DFT results

Q: What does r²SCAN give for Bi2Ge2O7 (No. 12) (at 12 GPa) (remark: without LO-TO splitting)?
A: The highest Γ-point phonon frequency is 892 cm^-1.

Task: estimate the r²SCAN result for TiHfGe2C4 (No. 156) (fixed HfTiSi2C4 cell) (remark: without LO-TO splitting).
Answer: highest Γ-point phonon frequency 823 cm^-1

Task: estimate the r²SCAN result for CuYBaSe3 (No. 63) ((001)-plane biaxial strain: -2%) (remark: without LO-TO splitting).
Answer: highest Γ-point phonon frequency 210 cm^-1

Q: What does PET-OMat-S (machine-learned potential) give for VZr3O (No. 221) (remark: without LO-TO splitting)?
A: The highest Γ-point phonon frequency is 491 cm^-1.

Task: estimate the CHGNet 0.3.0 (machine-learned potential) result for RhMn (No. 221) (remark: without LO-TO splitting).
Answer: highest Γ-point phonon frequency 128 cm^-1

Q: What does PBEsol give for MnZr3O (No. 221) (-3% [110] uniaxial strain) (remark: without LO-TO splitting)?
A: The highest Γ-point phonon frequency is 586 cm^-1.

Task: estimate the PBEsol result for GaAu2Sb (R-3m) (remark: without LO-TO splitting).
Answer: highest Γ-point phonon frequency 164 cm^-1

Q: What does PBEsol give for AgPd (No. 187) (remark: without LO-TO splitting)?
A: The highest Γ-point phonon frequency is 206 cm^-1.

Task: estimate the PBEsol result for TiInSi (Cmcm) (remark: without LO-TO splitting).
Answer: highest Γ-point phonon frequency 325 cm^-1

Task: estimate the SevenNet-0 (machine-learned potential) result for Sb2O2Se (No. 139) (remark: without LO-TO splitting).
Answer: highest Γ-point phonon frequency 349 cm^-1

Task: estimate the r²SCAN result for Ag3GaP2O8 (C2/m) (on the lattice of Na3GaP2O8) (remark: without LO-TO splitting).
Answer: highest Γ-point phonon frequency 1129 cm^-1

Task: estimate the PET-OMat-S (machine-learned potential) result for KBaV2O6 (Fm-3m) (remark: without LO-TO splitting).
Answer: highest Γ-point phonon frequency 480 cm^-1